Relaxed structures from a DFT study of interstitial C near the interface of Al2O3 on 4H-SiC(0001)

They can include metastable forms and reference structures, such as a clean host or a free molecule. Learned potentials proposed many of the starting structures, and made any amorphous part.

A periodic cell (Al50C76H4O81Si75, charge -2), relaxed in r2SCAN:
286
Lattice="11.0974 0 0 -0.4268 11.0892 0 0.2194 0.2714 24.2736" pbc="T T T"
C 8.19 0.786 0.113
C 10.341 3.07 0.217
C 7.328 3.735 0.197
C 4.294 4.429 0.165
C 6.5 6.646 0.207
C 0.461 8.193 0.212
C 8.701 8.903 0.238
C 5.597 9.618 0.163
C 0.074 0.083 0.287
C 5.184 1.504 0.297
C 3.445 7.501 0.266
C 2.6 10.467 0.28
C 2.225 2.329 0.381
C 1.31 5.227 0.377
C 9.485 5.97 0.404
Si 6.494 0.254 0.802
Si 8.619 2.511 0.791
Si 5.62 3.255 0.835
Si 4.756 6.18 0.77
Si 6.913 8.392 0.772
Si 9.017 10.672 0.85
Si 0.472 1.832 0.893
Si 7.754 5.441 0.884
Si 1.727 7.003 0.883
Si 3.936 9.197 0.897
Si 0.889 9.889 0.891
Si 3.506 1.063 0.985
Si 2.655 4.049 1.012
Si 9.932 7.687 0.989
Si 10.725 4.732 1.056
C 6.482 0.286 2.71
C 8.616 2.512 2.712
C 5.619 3.253 2.726
C 7.768 5.464 2.75
C 4.763 6.218 2.693
C 6.941 8.435 2.672
C 9.043 10.661 2.74
C 3.488 1.055 2.824
C 0.509 1.8 2.779
C 1.776 6.958 2.781
C 9.906 7.698 2.833
C 3.903 9.2 2.76
C 0.932 9.918 2.776
C 2.64 4.026 2.851
C 10.741 4.734 2.878
Si 5.221 7.951 3.345
Si 1.773 0.552 3.426
Si 9.884 1.296 3.394
Si 6.906 2.018 3.366
Si 3.934 2.789 3.445
Si 9.017 4.227 3.429
Si 6.059 4.981 3.372
Si 8.18 7.194 3.395
Si 2.209 8.682 3.426
Si 10.316 9.433 3.421
Si 7.333 10.153 3.367
Si 4.358 10.901 3.42
Si 0.934 3.509 3.473
Si 3.083 5.759 3.452
Si 0.084 6.471 3.473
C 6.075 4.977 5.217
C 5.219 7.965 5.209
C 1.77 0.552 5.31
C 9.885 1.294 5.287
C 6.896 2.013 5.264
C 3.918 2.779 5.321
C 0.937 3.506 5.341
C 9.038 4.229 5.304
C 3.07 5.745 5.342
C 0.077 6.468 5.342
C 8.18 7.201 5.275
C 2.2 8.682 5.315
C 10.312 9.433 5.303
C 7.331 10.16 5.256
C 4.332 10.9 5.299
Si 6.47 0.285 5.912
Si 3.482 1.051 5.937
Si 0.49 1.782 5.941
Si 8.589 2.514 5.923
Si 5.633 3.279 5.93
Si 7.749 5.469 5.914
Si 9.871 7.7 5.929
Si 6.895 8.435 5.902
Si 0.92 9.913 5.945
Si 9.019 10.659 5.917
Si 2.653 4.022 5.968
Si 10.74 4.736 5.954
Si 4.793 6.237 6.011
Si 1.792 6.964 5.98
Si 3.918 9.151 5.953
C 5.072 5.557 7.708
C 4.623 6.969 7.743
C 6.456 0.223 7.799
C 3.435 1.09 7.82
C 0.463 1.769 7.823
C 8.575 2.508 7.811
C 5.656 3.089 7.812
C 10.745 4.731 7.836
C 7.807 5.476 7.785
C 9.846 7.715 7.804
C 6.917 8.436 7.774
C 3.806 9.341 7.838
C 0.879 9.922 7.83
C 9.006 10.666 7.802
C 2.577 3.978 7.852
C 1.675 6.981 7.861
Si 8.127 0.776 8.427
Si 5.193 1.443 8.424
Si 10.274 3.005 8.429
Si 7.296 3.78 8.429
Si 9.454 5.981 8.428
Si 6.391 6.675 8.375
Si 8.566 8.935 8.418
Si 5.572 9.59 8.439
Si 10.696 11.139 8.434
Si 2.151 2.283 8.457
Si 4.323 4.228 8.485
Si 1.338 5.237 8.482
Si 3.281 7.668 8.527
Si 0.417 8.194 8.463
Si 2.561 10.497 8.463
C 8.09 0.774 10.336
C 5.153 1.519 10.309
C 10.245 2.988 10.32
C 9.432 6 10.314
C 6.416 6.683 10.301
C 8.534 8.932 10.311
C 10.688 11.118 10.324
C 2.156 2.272 10.38
C 7.294 3.787 10.364
C 4.281 4.426 10.37
C 1.306 5.209 10.392
C 3.368 7.472 10.413
C 0.435 8.177 10.369
C 5.547 9.63 10.371
C 2.566 10.441 10.384
Si 0.434 1.757 10.908
Si 8.525 2.499 10.882
Si 5.601 3.245 10.922
Si 10.663 4.731 10.941
Si 4.708 6.206 10.881
Si 8.96 10.645 10.901
Si 6.378 0.268 10.978
Si 3.458 1.068 10.972
Si 2.586 3.99 10.972
Si 7.744 5.535 11.004
Si 1.695 6.928 11.002
Si 9.814 7.723 10.956
Si 6.827 8.39 10.971
Si 3.835 9.17 10.979
Si 0.867 9.894 10.962
H 0.445 1.703 12.387
H 4.668 6.167 12.384
O 10.573 4.667 12.531
O 9.048 10.733 12.546
O 6.165 0.336 12.624
O 8.418 2.44 12.56
O 5.608 3.184 12.606
O 9.713 7.898 12.623
O 6.882 8.258 12.581
O 3.712 9.276 12.644
O 0.849 9.71 12.622
O 3.613 1.175 12.661
O 2.732 4.011 12.664
O 7.989 5.681 12.658
O 1.764 6.868 12.68
Al 8.089 7.42 13.538
Al 4.224 10.851 13.479
Al 4.012 2.925 13.552
Al 9.317 4.134 13.633
Al 9.54 1.069 13.729
Al 6.891 2.363 13.741
Al 1.995 8.504 13.672
Al 10.129 9.451 13.676
Al 2.527 5.444 13.918
O 10.289 2.645 14.146
O 10.434 11.136 14.428
O 7.943 1.039 14.608
O 5.119 1.965 14.648
O 7.714 3.775 14.598
O 8.667 8.917 14.617
O 2.692 10.164 14.625
O 3.923 4.416 14.732
O 2.873 7.106 14.736
O 0.45 8.786 14.783
O 1.986 1.678 14.904
Al 1.055 11.051 14.858
Al 0.676 2.82 15.046
O 1.249 4.566 14.973
O 9.741 5.25 15.043
O 7.597 6.827 15.236
O 5.13 10.482 15.153
Al 7.931 5.147 15.719
Al 6.673 11.19 15.779
Al 0.115 5.508 15.972
Al 3.801 9.629 16.069
Al 4.725 1.382 16.248
Al 8.127 8.389 16.213
Al 4.426 4.407 16.413
Al 2.828 7.175 16.488
O 10.933 2.415 16.64
O 0.958 6.904 16.626
Al 0.354 8.63 16.6
O 0.564 10.676 16.62
O 6.213 4.397 16.767
O 4.519 8.015 16.829
O 6.385 1.389 16.903
O 2.3 8.892 16.865
O 7.353 10.022 16.899
O 3.456 11.133 17.044
O 4.038 2.786 17.135
O 9.684 8.46 17.156
O 8.872 5.081 17.314
O 3.24 5.548 17.27
Al 0.212 0.953 17.536
O 0.325 4.726 17.641
Al 6.83 2.959 17.691
O 7.276 7.453 17.715
Al 10.018 3.59 17.755
Al 1.9 10.454 17.86
O 8.509 2.644 18.09
Al 5.614 7.787 18.209
O 1.818 1.117 18.367
Al 1.863 5.184 18.409
Al 8.638 6.497 18.355
O 9.631 11.249 18.523
Al 3.262 2.122 18.573
O 0.572 9.074 18.617
Al 7.115 10.32 18.682
O 5.532 9.493 18.884
Al 9.894 9.087 18.986
O 10.608 2.649 19.246
O 2.365 3.569 19.193
Al 9.137 1.479 19.4
O 6.15 3.469 19.359
O 9.825 7.245 19.421
O 2.672 10.026 19.365
O 4.59 1.199 19.473
O 5.351 6.468 19.518
O 7.36 0.818 19.552
O 8.174 9.296 19.605
O 1.69 6.447 19.68
Al 4.296 10.48 19.669
O 8.129 5.522 19.758
Al 1.774 8.429 19.834
Al 6.469 5.126 19.942
Al 1 2.848 20.108
Al 5.91 2.056 20.457
O 3.384 8.144 20.588
Al 9.439 6.288 20.921
O 10.206 9.735 20.892
O 1.519 1.378 21.026
Al 4.424 6.909 21.076
O 9.619 1.173 21.197
O 0.688 4.189 21.188
Al 1.519 5.815 21.43
Al 8.539 9.194 21.402
O 4.527 10.331 21.428
Al 11.157 0.271 21.485
O 1.365 9.087 21.523
O 4.422 2.563 21.599
O 3.43 5.472 21.591
O 11.033 6.846 21.729
O 8.296 7.405 21.709
O 7.21 2.344 21.78
O 6.457 5.152 21.775
O 5.745 7.889 21.84
O 9.263 4.693 22.001
Al 3.031 9.342 22.041
O 7.289 10.364 21.96
Al 2.975 1.451 22.129
Al 8.268 0.95 22.386
Al 7.669 3.96 22.516
Al 5.771 9.607 22.481
Al 3.943 4.07 22.623
Al 6.895 6.792 22.564
Al 0.029 8.498 22.563
Al 10.858 4.212 22.743
O 2.761 10.966 23.018
O 0.417 0.377 23.132
O 3.527 8.027 23.102
O 9.416 9.158 23.09
O 2.604 2.829 23.172
O 1.249 5.269 23.215
H 5.371 1.755 23.478
H 9.772 6.295 23.592

A periodic cell (Al50C76H4O81Si75, charge -1, net moment 1 μB), relaxed in r2SCAN:
286
Lattice="11.0974 0 0 -0.4268 11.0892 0 0.2194 0.2714 24.2736" pbc="T T T"
C 8.159 0.788 0.114
C 10.306 3.07 0.211
C 7.295 3.737 0.206
C 4.263 4.427 0.159
C 6.467 6.646 0.209
C 0.413 8.203 0.188
C 8.658 8.907 0.242
C 5.566 9.621 0.161
C 0.035 0.084 0.283
C 5.155 1.508 0.302
C 3.409 7.504 0.253
C 2.565 10.469 0.26
C 2.191 2.325 0.354
C 1.272 5.228 0.362
C 9.439 5.97 0.416
Si 4.72 6.179 0.749
Si 6.466 0.256 0.795
Si 8.587 2.511 0.788
Si 5.588 3.261 0.834
Si 1.678 7.012 0.843
Si 6.876 8.393 0.77
Si 0.438 1.831 0.877
Si 7.71 5.44 0.896
Si 3.897 9.203 0.872
Si 0.85 9.89 0.871
Si 8.979 10.674 0.85
Si 3.469 1.065 0.965
Si 2.616 4.041 0.98
Si 10.685 4.731 1.044
Si 9.891 7.692 0.976
C 6.451 0.288 2.713
C 8.582 2.513 2.718
C 5.584 3.261 2.74
C 4.71 6.223 2.684
C 1.714 6.97 2.74
C 6.893 8.434 2.68
C 3.858 9.212 2.738
C 9.001 10.66 2.748
C 3.449 1.057 2.808
C 0.47 1.797 2.77
C 2.595 4.009 2.816
C 7.712 5.462 2.78
C 9.854 7.701 2.828
C 0.889 9.921 2.762
C 10.697 4.731 2.872
Si 5.165 7.969 3.306
Si 1.736 0.553 3.412
Si 9.85 1.294 3.393
Si 6.875 2.018 3.364
Si 3.893 2.787 3.425
Si 8.977 4.224 3.433
Si 5.998 4.988 3.384
Si 2.998 5.751 3.364
Si 0.03 6.472 3.447
Si 8.134 7.196 3.4
Si 2.163 8.688 3.393
Si 10.276 9.432 3.414
Si 7.295 10.15 3.374
Si 4.322 10.912 3.396
Si 0.894 3.504 3.456
C 2.97 5.737 5.222
C 5.156 7.997 5.18
C 1.744 0.552 5.299
C 9.856 1.288 5.292
C 6.871 2.018 5.27
C 3.888 2.781 5.305
C 0.905 3.503 5.332
C 8.991 4.231 5.316
C 5.992 4.999 5.294
C 0.016 6.466 5.317
C 8.13 7.198 5.292
C 2.164 8.687 5.287
C 10.278 9.428 5.3
C 7.292 10.14 5.277
C 4.307 10.921 5.278
Si 4.677 6.281 5.76
Si 6.446 0.287 5.915
Si 3.454 1.057 5.926
Si 0.468 1.779 5.937
Si 8.568 2.508 5.934
Si 5.598 3.257 5.93
Si 2.622 4.024 5.938
Si 10.71 4.732 5.948
Si 7.715 5.478 5.94
Si 1.719 6.963 5.923
Si 9.833 7.701 5.933
Si 6.842 8.411 5.925
Si 3.876 9.201 5.902
Si 0.889 9.915 5.93
Si 8.992 10.65 5.921
C 4.389 6.568 7.48
C 6.451 0.237 7.802
C 3.451 1.077 7.81
C 0.479 1.773 7.818
C 8.581 2.492 7.823
C 5.651 3.162 7.803
C 2.659 4.021 7.83
C 10.757 4.717 7.829
C 7.825 5.437 7.811
C 1.633 6.978 7.8
C 9.817 7.703 7.811
C 6.836 8.37 7.828
C 3.841 9.289 7.792
C 0.884 9.915 7.812
C 8.992 10.641 7.804
Si 8.134 0.765 8.446
Si 5.194 1.473 8.434
Si 10.289 2.992 8.444
Si 3.271 7.623 8.391
Si 10.705 11.132 8.435
Si 2.185 2.294 8.456
Si 7.325 3.749 8.473
Si 1.361 5.233 8.468
Si 9.49 5.958 8.459
Si 0.405 8.194 8.454
Si 8.54 8.919 8.456
Si 5.574 9.612 8.477
Si 2.578 10.468 8.455
Si 4.388 4.276 8.589
C 5.032 5.929 8.584
Si 6.663 6.635 8.628
C 8.116 0.757 10.345
C 5.193 1.492 10.31
C 10.276 2.976 10.328
C 9.499 5.976 10.338
C 3.384 7.494 10.266
C 0.463 8.165 10.348
C 8.57 8.933 10.34
C 10.716 11.108 10.315
C 2.178 2.257 10.369
C 7.332 3.772 10.4
C 1.363 5.193 10.373
C 5.583 9.602 10.39
C 2.598 10.431 10.361
C 4.31 4.298 10.452
C 6.615 6.694 10.494
Si 4.76 6.175 10.603
Si 0.466 1.741 10.908
Si 8.561 2.478 10.909
Si 0.898 9.881 10.948
Si 8.998 10.643 10.918
Si 6.403 0.241 10.992
Si 3.488 1.057 10.968
Si 5.642 3.199 10.981
Si 2.619 3.956 11.008
Si 10.735 4.715 10.954
Si 1.757 6.925 10.956
Si 9.858 7.714 10.972
Si 3.853 9.142 10.952
Si 7.848 5.503 11.11
Si 6.894 8.403 11.084
H 4.598 6.214 12.158
H 0.482 1.687 12.385
O 10.663 4.653 12.541
O 6.181 0.282 12.623
O 3.642 1.152 12.65
O 8.451 2.414 12.576
O 1.839 6.884 12.627
O 9.761 7.897 12.631
O 3.71 9.237 12.616
O 0.877 9.701 12.6
O 9.089 10.738 12.555
O 5.664 3.148 12.652
O 2.731 3.976 12.692
O 6.948 8.323 12.69
O 8.134 5.621 12.752
Al 4.247 10.812 13.478
Al 4.031 2.903 13.578
Al 8.164 7.441 13.599
Al 9.578 1.086 13.741
Al 9.372 4.186 13.651
Al 2.04 8.497 13.651
Al 10.19 9.464 13.685
Al 6.942 2.379 13.793
Al 2.589 5.447 13.906
O 10.327 2.666 14.147
O 10.494 11.157 14.415
O 7.978 1.033 14.622
O 7.77 3.77 14.639
O 8.751 8.918 14.648
O 2.732 10.168 14.612
O 5.144 1.945 14.666
O 3.966 4.415 14.733
O 2.889 7.108 14.73
O 0.498 8.789 14.777
O 2.045 1.701 14.898
Al 1.108 11.074 14.866
Al 0.721 2.837 15.044
O 1.296 4.581 14.977
O 9.784 5.28 15.065
O 5.166 10.449 15.146
O 7.635 6.841 15.267
Al 7.96 5.155 15.74
Al 6.688 11.183 15.779
Al 0.165 5.518 15.977
Al 3.833 9.627 16.071
Al 8.162 8.402 16.235
Al 4.741 1.392 16.266
Al 4.451 4.418 16.418
Al 2.851 7.18 16.485
O 10.968 2.417 16.634
O 0.989 6.914 16.644
Al 0.384 8.64 16.597
O 0.595 10.69 16.617
O 6.236 4.406 16.774
O 4.541 8.012 16.829
O 6.404 1.384 16.908
O 2.326 8.902 16.868
O 7.377 10.025 16.906
O 3.483 11.131 17.045
O 4.06 2.798 17.146
O 9.715 8.473 17.166
O 8.888 5.075 17.329
O 3.262 5.554 17.274
Al 0.237 0.96 17.542
O 0.347 4.728 17.641
Al 6.853 2.961 17.684
Al 10.04 3.588 17.743
O 7.298 7.462 17.733
Al 1.924 10.464 17.86
O 8.531 2.634 18.076
Al 5.631 7.787 18.209
O 1.844 1.129 18.369
Al 1.881 5.194 18.409
Al 8.648 6.488 18.364
O 9.666 11.246 18.538
Al 3.279 2.14 18.58
O 0.586 9.084 18.62
Al 7.122 10.326 18.683
O 5.544 9.495 18.888
Al 9.906 9.084 18.978
O 10.62 2.646 19.237
O 2.381 3.581 19.206
Al 9.151 1.48 19.39
O 6.167 3.466 19.355
O 9.825 7.249 19.428
O 2.678 10.04 19.374
O 4.601 1.203 19.473
O 5.358 6.464 19.515
O 7.369 0.825 19.554
O 8.192 9.317 19.609
O 1.69 6.455 19.683
Al 4.305 10.484 19.664
O 8.133 5.518 19.768
Al 1.786 8.428 19.82
Al 6.473 5.122 19.937
Al 1.008 2.853 20.099
Al 5.926 2.052 20.445
O 3.401 8.152 20.568
Al 9.428 6.29 20.924
O 10.211 9.712 20.942
O 1.509 1.377 21.025
Al 4.42 6.903 21.058
O 9.612 1.174 21.193
O 0.669 4.191 21.177
Al 1.495 5.822 21.424
Al 8.518 9.195 21.402
O 4.518 10.344 21.429
Al 11.149 0.277 21.477
O 1.37 9.066 21.51
O 4.421 2.565 21.594
O 3.414 5.481 21.593
O 11.011 6.846 21.736
O 8.279 7.405 21.708
O 7.201 2.345 21.789
O 6.441 5.151 21.776
O 5.73 7.89 21.843
O 9.242 4.692 22.012
Al 3.026 9.343 22.016
O 7.27 10.369 21.957
Al 2.979 1.45 22.104
Al 8.258 0.951 22.376
Al 7.649 3.962 22.517
Al -0.011 8.529 22.519
Al 5.755 9.609 22.474
Al 3.93 4.07 22.603
Al 6.88 6.791 22.56
Al 10.836 4.199 22.726
O 2.734 10.967 23.006
O 0.372 0.367 23.131
O 3.51 8.037 23.092
O 9.363 9.161 23.103
O 2.586 2.823 23.151
O 1.218 5.254 23.207
H 5.354 1.772 23.482
H 9.713 6.287 23.603

A periodic cell (Al50C76H4O81Si75), relaxed in r2SCAN:
286
Lattice="11.0974 0 0 -0.4268 11.0892 0 0.2194 0.2714 24.2736" pbc="T T T"
C 8.182 0.767 0.115
C 10.333 3.051 0.211
C 7.322 3.716 0.193
C 4.287 4.408 0.153
C 6.492 6.628 0.205
C 0.445 8.18 0.202
C 8.686 8.885 0.247
C 5.589 9.598 0.167
C 0.062 0.061 0.288
C 5.177 1.479 0.289
C 3.435 7.483 0.26
C 2.591 10.446 0.277
C 2.217 2.305 0.363
C 1.3 5.207 0.364
C 9.476 5.953 0.403
Si 4.746 6.159 0.746
Si 6.488 0.233 0.794
Si 8.612 2.493 0.779
Si 5.612 3.232 0.81
Si 6.9 8.372 0.77
Si 9.005 10.654 0.849
Si 0.464 1.812 0.876
Si 7.747 5.423 0.872
Si 1.711 6.988 0.859
Si 3.927 9.177 0.889
Si 0.878 9.868 0.882
Si 3.497 1.041 0.971
Si 2.644 4.023 0.982
Si 10.715 4.713 1.042
Si 9.922 7.671 0.98
C 6.475 0.264 2.714
C 8.609 2.494 2.712
C 5.61 3.225 2.708
C 7.757 5.445 2.749
C 4.749 6.193 2.681
C 6.922 8.413 2.686
C 9.031 10.641 2.749
C 3.48 1.029 2.817
C 0.499 1.777 2.772
C 2.626 3.992 2.823
C 1.76 6.941 2.767
C 9.892 7.68 2.835
C 3.897 9.175 2.764
C 0.923 9.897 2.776
C 10.731 4.716 2.873
Si 6.901 1.997 3.347
Si 6.047 4.949 3.329
Si 5.205 7.923 3.331
Si 1.764 0.533 3.413
Si 9.877 1.277 3.385
Si 3.924 2.763 3.414
Si 9.009 4.208 3.415
Si 3.055 5.724 3.392
Si 8.167 7.175 3.387
Si 2.199 8.663 3.413
Si 10.307 9.415 3.414
Si 7.323 10.132 3.366
Si 4.35 10.88 3.41
Si 0.923 3.486 3.451
Si 0.072 6.454 3.459
C 6.062 4.941 5.183
C 5.207 7.936 5.227
C 1.766 0.538 5.305
C 9.879 1.28 5.289
C 6.895 1.996 5.26
C 3.914 2.758 5.302
C 0.925 3.491 5.331
C 9.028 4.22 5.304
C 3.045 5.701 5.272
C 0.072 6.458 5.338
C 8.165 7.185 5.285
C 2.197 8.667 5.315
C 10.304 9.42 5.305
C 7.318 10.136 5.274
C 4.328 10.878 5.302
Si 4.778 6.197 5.843
Si 6.463 0.276 5.907
Si 3.477 1.036 5.918
Si 0.486 1.77 5.931
Si 8.589 2.502 5.913
Si 5.634 3.251 5.883
Si 2.638 3.999 5.922
Si 10.736 4.728 5.939
Si 7.735 5.453 5.889
Si 9.866 7.691 5.921
Si 6.88 8.413 5.902
Si 3.905 9.135 5.942
Si 0.912 9.904 5.936
Si 9.014 10.647 5.914
Si 1.794 6.95 5.962
C 4.112 6.853 7.536
C 5.088 5.895 7.665
C 6.45 0.273 7.801
C 3.451 1.101 7.808
C 0.481 1.789 7.82
C 8.585 2.506 7.809
C 5.651 3.202 7.789
C 2.639 4.043 7.825
C 10.742 4.733 7.829
C 7.802 5.449 7.79
C 9.808 7.718 7.804
C 6.831 8.412 7.811
C 0.883 9.93 7.829
C 8.993 10.658 7.805
C 1.616 6.997 7.861
C 3.839 9.324 7.857
Si 8.136 0.788 8.437
Si 5.185 1.514 8.423
Si 2.184 2.319 8.447
Si 10.286 3.008 8.435
Si 7.331 3.757 8.448
Si 9.466 5.98 8.443
Si 8.536 8.939 8.442
Si 10.702 11.152 8.442
Si 4.381 4.382 8.46
Si 1.33 5.251 8.484
Si 6.575 6.663 8.475
Si 0.374 8.22 8.47
Si 5.573 9.667 8.488
Si 2.565 10.513 8.473
Si 3.147 7.759 8.632
C 8.106 0.797 10.338
C 5.163 1.567 10.302
C 10.26 3.005 10.32
C 4.314 4.502 10.338
C 9.443 6.016 10.321
C 6.452 6.72 10.344
C 8.544 8.955 10.325
C 10.705 11.141 10.33
C 2.181 2.313 10.361
C 7.312 3.807 10.372
C 1.316 5.235 10.39
C 0.44 8.196 10.369
C 5.565 9.677 10.398
C 2.578 10.467 10.384
C 3.387 7.514 10.454
Si 0.461 1.785 10.911
Si 8.547 2.516 10.901
Si 5.614 3.282 10.937
Si 4.734 6.249 10.924
Si 8.978 10.673 10.92
Si 6.396 0.324 10.995
Si 3.468 1.102 10.97
Si 2.607 4.029 10.963
Si 10.674 4.742 10.954
Si 7.773 5.547 11.045
Si 1.69 6.949 11.032
Si 9.823 7.741 10.977
Si 6.852 8.441 11.016
Si 3.855 9.23 11.025
Si 0.877 9.913 10.979
H 0.496 1.739 12.386
H 4.709 6.212 12.416
O 10.565 4.679 12.536
O 6.187 0.42 12.633
O 3.612 1.201 12.644
O 8.426 2.453 12.562
O 5.595 3.216 12.609
O 2.763 4.05 12.643
O 9.719 7.91 12.631
O 6.887 8.291 12.613
O 0.868 9.701 12.623
O 9.058 10.748 12.555
O 7.987 5.709 12.675
O 1.764 6.888 12.69
O 3.763 9.337 12.666
Al 4.244 10.914 13.522
Al 3.993 2.928 13.573
Al 8.095 7.44 13.573
Al 6.896 2.347 13.737
Al 9.335 4.123 13.666
Al 1.976 8.515 13.722
Al 10.15 9.45 13.712
Al 9.56 1.063 13.761
Al 2.533 5.451 13.951
O 10.313 2.641 14.138
O 10.475 11.14 14.42
O 7.959 1.036 14.615
O 5.1 1.92 14.627
O 7.718 3.771 14.592
O 8.675 8.928 14.63
O 2.689 10.185 14.633
O 3.925 4.412 14.742
O 2.877 7.115 14.744
O 0.443 8.76 14.798
O 2.023 1.728 14.882
Al 1.086 11.106 14.895
O 1.249 4.584 14.972
Al 0.688 2.839 15.062
O 9.745 5.247 15.052
O 7.604 6.83 15.245
O 5.15 10.476 15.155
Al 7.92 5.142 15.731
Al 6.688 11.189 15.793
Al 0.114 5.518 15.991
Al 3.817 9.632 16.079
Al 8.133 8.392 16.233
Al 4.738 1.39 16.261
Al 4.437 4.418 16.427
Al 2.837 7.182 16.504
O 10.942 2.409 16.633
O 0.971 6.904 16.645
Al 0.362 8.63 16.624
O 0.577 10.707 16.629
O 6.23 4.402 16.759
O 4.525 8.017 16.834
O 6.4 1.402 16.892
O 2.305 8.902 16.861
O 7.362 10.022 16.911
O 3.468 11.138 17.042
O 4.055 2.794 17.138
O 9.691 8.463 17.159
O 8.878 5.073 17.316
O 3.249 5.551 17.273
Al 0.221 0.973 17.58
O 0.333 4.718 17.644
Al 6.847 2.964 17.695
O 7.282 7.45 17.72
Al 10.027 3.583 17.756
Al 1.911 10.466 17.864
O 8.523 2.637 18.1
Al 5.62 7.782 18.214
O 1.841 1.128 18.382
Al 1.87 5.182 18.414
Al 8.64 6.487 18.361
O 9.645 11.226 18.542
Al 3.285 2.131 18.583
O 0.574 9.075 18.614
Al 7.117 10.311 18.694
O 5.536 9.486 18.89
Al 9.894 9.083 18.988
O 10.64 2.604 19.22
O 2.382 3.573 19.201
Al 9.144 1.463 19.405
O 6.156 3.461 19.355
O 9.826 7.239 19.421
O 2.676 10.023 19.366
O 4.603 1.19 19.469
O 5.354 6.457 19.515
O 7.365 0.812 19.555
O 8.178 9.29 19.614
O 1.69 6.447 19.68
Al 4.299 10.472 19.672
O 8.132 5.509 19.761
Al 1.779 8.423 19.828
Al 6.471 5.116 19.941
Al 1.019 2.831 20.102
Al 5.925 2.041 20.449
O 3.392 8.14 20.581
Al 9.439 6.279 20.919
O 10.207 9.706 20.925
O 1.522 1.36 21.034
Al 4.421 6.895 21.063
O 9.624 1.165 21.2
O 0.68 4.175 21.173
Al 1.509 5.807 21.422
Al 8.527 9.178 21.407
O 4.521 10.33 21.433
Al 11.16 0.258 21.484
O 1.369 9.075 21.517
O 4.428 2.547 21.593
O 3.423 5.465 21.589
O 11.028 6.835 21.732
O 8.291 7.389 21.709
O 7.212 2.331 21.783
O 6.451 5.137 21.775
O 5.737 7.877 21.842
O 9.259 4.678 22.002
Al 3.03 9.328 22.032
O 7.281 10.354 21.963
Al 2.99 1.428 22.117
Al 8.268 0.936 22.38
Al 7.667 3.947 22.505
Al 0.009 8.505 22.535
Al 5.764 9.594 22.477
Al 3.942 4.054 22.601
Al 6.889 6.777 22.556
Al 10.852 4.187 22.726
O 2.756 10.947 23.025
O 0.399 0.337 23.137
O 3.521 8.02 23.102
O 9.388 9.139 23.105
O 2.604 2.805 23.161
O 1.238 5.243 23.208
H 5.366 1.723 23.47
H 9.767 6.281 23.591
